Simulation summary

With PBEsol+DMFT, we obtain for Co7Nb6 μ phase a largest long-lived d-shell local moment in the paramagnetic state of 0.386 Bohr magnetons, a highest instantaneous on-site magnetic moment of the d electrons of 1.751 Bohr magnetons and a ratio of the quasiparticle effective mass to the band mass of 1.330. Calculations on NiTlS in C2/m with PBEsol+DMFT yield a largest long-lived d-shell local moment in the paramagnetic state of 0.150 Bohr magnetons, a highest instantaneous on-site magnetic moment of the d electrons of 0.996 Bohr magnetons and a ratio of the quasiparticle effective mass to the band mass of 1.345. Calculations on rhombohedral NiGe3S2Te2 in R-3m, rhombohedral with PBEsol+DMFT yield a largest long-lived d-shell local moment in the paramagnetic state of 0.550 Bohr magnetons, a highest instantaneous on-site magnetic moment of the d electrons of 1.036 Bohr magnetons and a ratio of the quasiparticle effective mass to the band mass of 1.872. With PBEsol+DMFT, we obtain for Sr2FeNbO6 in C2/m (remark: not the ground state) a largest long-lived d-shell local moment in the paramagnetic state of 4.666 Bohr magnetons and a highest instantaneous on-site magnetic moment of the d electrons of 4.698 Bohr magnetons. With PBEsol+DMFT, we obtain for orthorhombic Co5IrSc6 in Cmmm, orthorhombic ([001] axis strained uniaxially by +3%) a largest long-lived d-shell local moment in the paramagnetic state of 0.265 Bohr magnetons, a highest instantaneous on-site magnetic moment of the d electrons of 1.420 Bohr magnetons and a ratio of the quasiparticle effective mass to the band mass of 1.484. With PBEsol+DMFT, we obtain for rhombohedral CoInS2 in R-3m, rhombohedral (at the lattice parameters of AuCoS2) a largest long-lived d-shell local moment in the paramagnetic state of 0.033 Bohr magnetons, a highest instantaneous on-site magnetic moment of the d electrons of 1.290 Bohr magnetons and a ratio of the quasiparticle effective mass to the band mass of 1.122. Calculations on trigonal PdSnTe3Se in P3m1, trigonal with PBEsol+DMFT yield a largest long-lived d-shell local moment in the paramagnetic state of 0.019 Bohr magnetons, a highest instantaneous on-site magnetic moment of the d electrons of 0.869 Bohr magnetons and a ratio of the quasiparticle effective mass to the band mass of 1.010. With PBEsol+DMFT, we obtain for orthorhombic HgCoCd2Te4 in Pmm2, orthorhombic a largest long-lived d-shell local moment in the paramagnetic state of 2.861 Bohr magnetons and a highest instantaneous on-site magnetic moment of the d electrons of 2.896 Bohr magnetons. Calculations on rhombohedral Ti2MgC in R-3m, rhombohedral (+5.4% shear deformation between [11-20] and [0001]) with PBEsol+DMFT yield a largest long-lived d-shell local moment in the paramagnetic state of 0.077 Bohr magnetons, a highest instantaneous on-site magnetic moment of the d electrons of 1.589 Bohr magnetons and a ratio of the quasiparticle effective mass to the band mass of 1.112. With PBEsol+DMFT, we obtain for cubic PtRhScLi in F-43m, cubic (at the lattice parameters of MgScRhPt) a largest long-lived d-shell local moment in the paramagnetic state of 0.040 Bohr magnetons, a highest instantaneous on-site magnetic moment of the d electrons of 1.122 Bohr magnetons and a ratio of the quasiparticle effective mass to the band mass of 1.049. Calculations on monoclinic CuNi3Co4 in P2/m, monoclinic with PBEsol+DMFT yield a largest long-lived d-shell local moment in the paramagnetic state of 1.021 Bohr magnetons, a highest instantaneous on-site magnetic moment of the d electrons of 1.661 Bohr magnetons and a ratio of the quasiparticle effective mass to the band mass of 2.393. Calculations on rhombohedral BiCrS2 in R-3m, rhombohedral with PBEsol+DMFT yield a largest long-lived d-shell local moment in the paramagnetic state of 3.097 Bohr magnetons and a highest instantaneous on-site magnetic moment of the d electrons of 3.321 Bohr magnetons. Calculations on monoclinic Pd4Fe2SeS3 in Cm, monoclinic with PBEsol+DMFT yield a largest long-lived d-shell local moment in the paramagnetic state of 0.484 Bohr magnetons, a highest instantaneous on-site magnetic moment of the d electrons of 1.854 Bohr magnetons and a ratio of the quasiparticle effective mass to the band mass of 1.450. Calculations on cubic double perovskite MoFeBa2O6 (-2.4% biaxial strain in (110), no Poisson relaxation) with PBEsol+DMFT yield a largest long-lived d-shell local moment in the paramagnetic state of 4.702 Bohr magnetons and a highest instantaneous on-site magnetic moment of the d electrons of 4.732 Bohr magnetons. With PBEsol+DMFT, we obtain for Mg2Cu3Si-type Co3Mn2Ge (biaxial ε∥ = -1%, (11-20) plane) a largest long-lived d-shell local moment in the paramagnetic state of 3.586 Bohr magnetons and a highest instantaneous on-site magnetic moment of the d electrons of 3.736 Bohr magnetons. With PBEsol+DMFT, we obtain for orthorhombic NbB in Pnma, orthorhombic a largest long-lived d-shell local moment in the paramagnetic state of 0.023 Bohr magnetons, a highest instantaneous on-site magnetic moment of the d electrons of 1.681 Bohr magnetons and a ratio of the quasiparticle effective mass to the band mass of 1.069. Calculations on tetragonal CuOsC5N6O in I4mm, tetragonal with PBEsol+DMFT yield a largest long-lived d-shell local moment in the paramagnetic state of 0.742 Bohr magnetons and a highest instantaneous on-site magnetic moment of the d electrons of 0.895 Bohr magnetons. Calculations on monoclinic MoCrN2 in Cm, monoclinic with PBEsol+DMFT yield a largest long-lived d-shell local moment in the paramagnetic state of 2.256 Bohr magnetons and a highest instantaneous on-site magnetic moment of the d electrons of 2.721 Bohr magnetons. With PBEsol+DMFT, we obtain for trigonal IrRu2O6 in P-3m1, trigonal (+1.6% biaxial strain in (0001), no Poisson relaxation) a largest long-lived d-shell local moment in the paramagnetic state of 0.110 Bohr magnetons, a highest instantaneous on-site magnetic moment of the d electrons of 1.282 Bohr magnetons and a ratio of the quasiparticle effective mass to the band mass of 1.097. Calculations on tetragonal NiPt2Sc in I4/mmm, tetragonal with PBEsol+DMFT yield a largest long-lived d-shell local moment in the paramagnetic state of 0.458 Bohr magnetons, a highest instantaneous on-site magnetic moment of the d electrons of 1.022 Bohr magnetons and a ratio of the quasiparticle effective mass to the band mass of 2.108. Calculations on monoclinic Ni2VSe6 in C2/m, monoclinic (at the lattice parameters of VNi2Te6) with PBEsol+DMFT yield a largest long-lived d-shell local moment in the paramagnetic state of 1.787 Bohr magnetons, a highest instantaneous on-site magnetic moment of the d electrons of 2.299 Bohr magnetons and a ratio of the quasiparticle effective mass to the band mass of 2.687. With PBEsol+DMFT, we obtain for tetragonal CoVBaP2 in I-4m2, tetragonal (at 3 GPa) a largest long-lived d-shell local moment in the paramagnetic state of 0.612 Bohr magnetons, a highest instantaneous on-site magnetic moment of the d electrons of 1.953 Bohr magnetons and a ratio of the quasiparticle effective mass to the band mass of 1.571. Calculations on FePt6Ni in P4/mmm with PBEsol+DMFT yield a largest long-lived d-shell local moment in the paramagnetic state of 2.635 Bohr magnetons and a highest instantaneous on-site magnetic moment of the d electrons of 2.823 Bohr magnetons. Calculations on hexagonal Ga3Al3Mg2Fe in P-62m, hexagonal with PBEsol+DMFT yield a largest long-lived d-shell local moment in the paramagnetic state of 0.385 Bohr magnetons, a highest instantaneous on-site magnetic moment of the d electrons of 1.661 Bohr magnetons and a ratio of the quasiparticle effective mass to the band mass of 1.207.